Formula & Space group & System & Method & Remark & Result \\
\hline
V3NbO10(102) & P-4m2, No. 115 & terminated by 2 O (out of NbO3), with V (out of VO), O, VO (out of VO3) and 2 O beneath, from the bulk band edges & HSE & - & E_vac − E_CBM 5.48 eV \\
CaCoTe2O8 & Cmmm & (010) surface, ending in 2 O over CaCoTe2O4 & r²SCAN+U & - & mean in-plane tensile surface stress 1.3 N/m \\
minium (Pb3O4) & - & neutral V_Pb, 8h site at (0.15, 0.16, 0), Pb-rich conditions & r²SCAN & - & defect formation enthalpy ΔHf 5.30 eV \\
Ba2AsSe3Br & Pnma & Se on Br's site, in the growth that favours it most & r²SCAN+rVV10 with HSE06 band edges & further charges may be stable & formation energy ΔEf with the Fermi level at the center of the bandgap -0.20 eV \\
Ge & - & (Sn_Ge + In_Ge) complex & r²SCAN & - & lowest energy found relative to the nearest-neighbour configuration for defects 4.01 Å apart in charge state -1 -0.16 eV; lowest energy found relative to the nearest-neighbour configuration for defects 4.71 Å apart in charge state -1 -0.20 eV; lowest energy found relative to the nearest-neighbour configuration for defects 5.68 Å apart in charge state -1 -0.18 eV \\
ZrO2 & P42/nmc & Cu on Zr's site & HSE & further charges may be stable & (1+/2+) level relative to the valence band maximum 1.21 eV; (1+/2+) level's depth below the conduction band minimum 4.51 eV; (2−/1+) level relative to the valence band maximum 1.53 eV; (2−/1+) level's depth below the conduction band minimum 4.19 eV; (3−/2−) level relative to the valence band maximum 3.83 eV; (3−/2−) level's depth below the conduction band minimum 1.88 eV \\
CdMgGe2As4(001) & I-4, No. 82 & terminated by half a plane of As, with CdGe beneath, from the bulk band edges & HSE & - & ionisation energy 5.40 eV \\
SiS2 & P21/c, No. 14 & P_S, Wyckoff 4e, fractional coordinates (0.25, 0.14, 0.49), defect formation energy minimized over allowed chemical potentials & r²SCAN+rVV10 with HSE06 band edges & - & formation energy ΔEf with the Fermi level at the center of the bandgap 1.28 eV \\
ordered MgBr0.5Cl1.5 & R-3m, No. 166 & Se_Br & r²SCAN+rVV10 with HSE06 band edges & further charges may be stable & PL band width W(300 K) for electron capture by the 0 state 0.56 eV \\
ordered AlSb0.5As0.5 & I-42d, No. 122 & V_As & r²SCAN+rVV10 with HSE06 band edges & - & no-phonon line energy for electron trapping by the defect in charge state 0 1.05 eV; relaxation energy E_rel (electron capture, initial charge 0) 0.27 eV; average phonon energy ⟨ħω⟩ for electron trapping at a defect of charge 0 25 meV; lower bound on the Huang–Rhys factor S for electron capture in charge state 0 11.1; classical electron capture barrier ΔEb (initial charge 0) 0.55 eV; emission peak energy for radiative electron capture in charge state 0 0.78 eV \\
SnPt2Tb(10-10) & P63/mmc, No. 194 & terminated by 2 Sn, with TbPt2 beneath and, on the other side, TbPt2-terminated, with TbPt2 beneath & r²SCAN & - & average surface formation energy 1.42 J/m²; isotropic part of the mean tensile surface stress 1.5 N/m \\
Mg2Si0.257Sn0.743 & Fm-3m, No. 225 & chemically disordered alloy & r²SCAN & - & average volume per atom 24.6 Å^3/atom \\
SiAsTe3(10-17) & R-3, No. 148 & Te-terminated, with Te (out of SiTe), Si (out of SiTe), As, Te and Te beneath & r²SCAN+rVV10 & - & vertical relaxation of surface tellurium (negative towards the centre of the slab) 0.00 angstrom \\
GdPd2Ge2 & I4/mmm & (001) surface, ending in half a plane of Gd over Ge & r²SCAN & - & local magnetic moment of the topmost Gd atoms 7.13 μB \\
Al3PdNi2Zr3(11-21) & P-62m, No. 189 & PdAl-terminated, with Zr beneath & r²SCAN & - & work function Φ 4.42 eV \\
alpha-quartz SiO2 & P3221 & C on O's site next to a vacancy of O & HSE & C_O–v_O(-2) has rearranged away from the named sites & total magnetisation (charge state -2) 0 μB \\